First-principles data

| formula | space group | method | result |
|---|---|---|---|
| RaRhCuH6 | P213 | DFT (r2SCAN) | enthalpy of formation -0.32 eV/atom |
| Ti2NbO5 | Pca21 | r2SCAN+U | volume per atom 11.0 Å³ per atom |
| ScCoBi7 | P3 | r2SCAN+rVV10 | volume per atom 30.9 Å³ per atom |
| Cu2Nb | I4/mmm | DFT (r2SCAN) | ρ_calc 8.90 g/cm³; E_coh per atom 4.67 eV/atom; total DOS at the Fermi energy 0.748 per eV per atom |